Calculated properties

Formula  Space group  System  Functional  Strain component in the direction normal to (10-10) [%]
Ir2Ni2Ru3  R-3m  (10-10)-plane biaxial strain: -1%  r2SCAN meta-GGA  0.672
SrZnO2 (strontium zincate)  R-3m  (10-10)-plane biaxial strain: -1%  HSE06 hybrid DFT  0.979